DFT results

formula & symmetry & functional & highest long-lived on-site d-electron moment in the paramagnetic (PM) phase [μ_B] & maximum short-time (τ = 0) d-shell moment [μ_B] & mass enhancement factor \\
\hline
Sr$_2$CuPd$_3$P$_4$ & No. 115 & PBEsol+DMFT & 0.029 & 0.796 & 1.016 \\